compound & space group & method & cell volume per atom [A^3/atom] \\
\hline
Ca2RuGaN & P4/mmm & vdW-DF3-opt1 & 18.2 \\
orthorhombic CsCuSe & Cmcm, no. 63 & PBE0+SOC & 37.7 \\